DFT results

1. bare Mo(110), surface Mo atom (bonded to 10 Mo, and to C and Al of the adsorbate; 0.1 Å above the adsorbate-free surface's top heavy atom; one of 3 alike) beside intact adsorbed AlMe3, coverage 0.89 per nm²: r²SCAN ΔSCF on r²SCAN+rVV10 geometries (remark: its lab check passed, but had no case like this; at best metastable, as a reacted form is lower) core-level Mo 3d5/2 binding energy (from the Fermi level, calibrated to one measured line) 227.75 eV, core-level Mo 3d5/2 binding-energy shift (relative to the substrate's own line) -0.14 eV, initial-state part of the Mo 3d5/2 shift (relative to the substrate's own line) -0.01 eV, final-state (screening) part of the Mo 3d5/2 shift (relative to the substrate's own line) -0.13 eV